Calculated properties

compound, space group, system, functional, work function φ [eV]
Pa3Th, Pm-3m, (111) surface, DFT (PBE), 3.2